Simulation summary

Q: What does r2SCAN with semicore states give for an O atom (bonded to 3 Ga at 1.85 to 1.92 Å) in amorphous Ga-Zn oxide (Ga:Zn = 2:1) (defect-free, quenched sample 7) (remark: such values missed their lab check; a learned potential made the glass)?
A: The ¹⁷O quadrupole coupling constant (C_Q) is 6.62 MHz.